r²SCAN+rVV10 predicts that one cesium atom on a free-standing graphene sheet with a 21.8° tilt boundary of 5- and 7-membered carbon rings (TS for passing through the sheet) (remark: the spin state depends on the k-mesh) has a Hirshfeld spin population of Cs, N↑ − N↓ of 0.28 Bohr magnetons and a total magnetic moment of 2.06 Bohr magnetons.